Computed values

formula	case	method	remark	result
bond scission of adsorbed MoF5 that gives MoF4* and F* on molybdenum (111)	-	harmonic transition-state theory on RPBE//rev-vdW-DF2	it probably has a faster way to split; no saddle, as the path falls straight to the products; a reactant or product has no intact minimum; further bonds break past the saddle	log10 of the reaction probability per gas-surface collision at 300 °C 0.0
zinc-blende silicon carbide	Li atom occupying a Si lattice site, neutral defect with 3 unpaired electrons, concentration 1 × 10²⁰ cm⁻³	PBEsol (partly with r2SCAN force constants) + T-matrix and Boltzmann transport	the same calculation in r2SCAN missed its lab check; leaves out scattering by the defect's spin or reorientation; the change in the bonds probably reaches beyond the atoms calculated; from a small supercell, whose images affect the defect strongly	defect contribution to the mean phonon scattering rate at 2 THz 0.56 ns⁻¹; defect contribution to the mean phonon scattering rate at 3 THz 3.1 ns⁻¹; defect contribution to the mean phonon scattering rate at 4 THz 11 ns⁻¹; defect contribution to the mean phonon scattering rate at 6 THz 130 ns⁻¹; defect contribution to the mean phonon scattering rate at 8 THz 160 ns⁻¹; defect contribution to the mean phonon scattering rate at 12 THz 100 ns⁻¹
polar orthorhombic (Pca21) HfO2 with Al on 3.12% of the cation sites, Gd on 3.12% of the cation sites and compensating vacancies on 1.56% of the O sites	stress-free, one quasi-random Hf30AlGdO63 cell, uniform polarization reversal through the tetragonal structure	PBEsol	the same calculation in r2SCAN+rVV10 missed its lab check; the tetragonal structure is distorted; real films switch at far lower fields	Ec (intrinsic, max. path slope, forward) 17.9 MV/cm; Ec (intrinsic, max. path slope, backward) 14.1 MV/cm
Si DB (Ge, O and Si back bonds) + Cl near the interface of HfO2/SiO2 with Si0.75Ge0.25(001) pseudomorphic to Si	0.6 Å inside Si0.75Ge0.25 from interface 1, the top Si0.75Ge0.25 (001) surface capped by SiO2	HISS	one site in one model; the site was built around H, so may be tight; a lower structure may be missing; not checked against measurements	passivation energy ΔE_pass w.r.t. molecular Cl2 at EF − E_VBM = Eg/2 in Si0.75Ge0.25 (< 0 if exothermic) -2.63 eV; passivation reaction energy (negative if exothermic) from HCl, releasing 1/2 H2 (Fermi level at mid-gap of Si0.75Ge0.25) -1.61 eV
H2SO4-aided reaction of Si(NHSiH3)2F-NHSiH3 (SiN cluster model) with liquid water to break the Si-N bond	extra explicit H2O: 3, etchant: 1 mol/L, preassociated, mechanism: associative	ωB97M-V/SMD//B3LYP-D4	this method missed its lab check	electronic energy of the sixth transition state relative to the separated reactants (Si-N breaks) -47.9 kJ/mol; electronic energy ΔE of the product complex referenced to the free reactants -124.6 kJ mol⁻¹
an extra Al atom in amorphous SiO2	charge 0, mean over cells' lowest sites	r2SCAN+rVV10 on r2SCAN geometries	not checked against measurements; a learned potential made the glass	formation energy in the Al-rich limit (bulk Al reference) 1.46 eV; E_sol (ref. free Al atom) -2.28 eV
TiO2(101) (anatase, clean surface)	ordered monolayer of the carboxylic acid C12H24O2 (R-COOH → RCOO* + H*, R = undecyl, H* on a surface anion)	optB88-vdW on rev-vdW-DF2 geometries	not checked against measurements; a small difference, which magnifies errors	grafting energy per additional molecule between grafting densities of 2.58 and 3.45 nm⁻² (negative = favourable) -2.6 eV; grafting energy per additional molecule between grafting densities of 3.45 and 5.17 nm⁻² (negative = favourable) -2.6 eV
H⁻ + GeH⁺ ion-pair channel of gas-phase GeH2 under electron impact	-	r2SCAN-D4//ωB97X-D3(BJ)	not checked against measurements	thermochemical threshold Eth(0 K) 10.16 eV
clean Ru(0001)	reaction HfCpCl3 → Hf(C5H5)Cl2* + Cl* (HfCpCl3 = trichloro(cyclopentadienyl)hafnium) at a full inhibitor layer of aniline (bound by aniline → C6H6N* + ½ H2; 1.9 per nm²), at a gas pressure of 10 Pa, in a 1.57 nm² simulation cell	transition-state theory on rev-vdW-DF2//r2SCAN+rVV10	not checked against measurements; an unconfirmed saddle; the inhibitors move aside, over an unknown barrier; with estimated vibrations	decadic logarithm of the rate coefficient in s⁻¹ for reaction out of the adsorbed state at 250 °C -2.9
amorphous HfO2 with 6.7 OH per nm²	reaction O-H* + HfCp2Cl2 → O-Hf(C5H5)2Cl* + HCl (HfCp2Cl2 = dichlorobis(cyclopentadienyl)hafnium) at a full inhibitor layer of bis(dimethylamino)dimethylsilane (bound by SiMe2(NMe2)2 + H* → SiC4H12N* + C2H7N; 1.7 per nm²), 1.19 nm² cell	HSE06-D3(BJ)//r2SCAN+rVV10	not checked against measurements; from a constrained structure, not a true saddle; one patch of a glass that a learned potential made	ETS relative to the separated reactants 0.61 eV; reaction barrier from the adsorbed state 1.45 eV; ΔETS, inhibited minus uninhibited surface, each at its best site 1.41 eV
clean W(110)	C atom (in C2H5O; bonded to 3 H and C) of reacted Si(OEt)4 (split into C6H15O3Si (on W) and C2H5O (on W)), coverage 0.88 × 10¹⁴ cm⁻²	r2SCAN ΔSCF on r2SCAN+rVV10 geometries	not checked against measurements; other products may be lower	core-level C 1s binding-energy shift (relative to C bonded to 3 H and C in gaseous Si(OEt)4, after adding the adsorbate-free surface's work function) -0.56 eV; initial-state part of the C 1s shift (relative to C bonded to 3 H and C in gaseous Si(OEt)4, after adding the adsorbate-free surface's work function) 1.33 eV; final-state (screening) part of the C 1s shift (relative to C bonded to 3 H and C in gaseous Si(OEt)4, after adding the adsorbate-free surface's work function) -1.89 eV
the reaction PtCl2(CO)* → PtCl2* + CO* on Si-terminated PtSi(011) (axes b < a < c)	-	r2SCAN+rVV10//rev-vdW-DF2	the same calculation in rev-vdW-DF2 missed its lab check	activation barrier relative to the adsorbed reactant 1.38 eV
oxygen vacancy near the a-SiO2/a-InGaZnO4 interface	1.3 Å from interface 1 on the amorphous InGaZnO4 side	TASK	one site in one model; a metastable level in HSE06; the same calculation in HSE06 missed its lab check	thermodynamic transition level ε(+1/0) relative to the valence band maximum of amorphous InGaZnO4 1.47 eV
a-InGaO (In:Ga = 1:2)	O atom (bonded to 1 In and 2 Ga at 1.81 to 2.13 Å) (the lower in coupling of 2 such), defect-free, melt-quenched sample 1	r2SCAN with semicore states	such values missed their lab check; a learned potential made the glass	¹⁷O quadrupolar coupling constant C_Q 4.47 MHz
the gas-phase abstraction IrCl(CO)3 + H → Ir(CO)3 + HCl	-	ωB97X-D3(BJ)	-	length of the first reactant's iridium–chlorine bond undergoing reaction 2.33 angstrom; Ir-Cl Mayer BO (reacting bond, reactant 1) 0.75; Hirshfeld atomic charge on iridium in reactant 1 0.00 e
wurtzite Al0.75Sc0.25N with Ti on 18.8% of the cation sites and compensating vacancies on 6.25% of the cation sites	stress-free, one quasi-random Al24Sc12Ti9N48 cell	r2SCAN	the same calculation in r2SCAN+rVV10 missed its lab check	kt² 30.3 %